Computed values

Within LDA, ordered CsAl0.5Ga0.5C2O6 (space group No. 2) (remark: doubtful: it includes the strain energy of another functional's geometry) is found to have an energy of mixing from CsAlC2O6 and CsGaC2O6 in the R-3 structure of 1.277 meV/atom.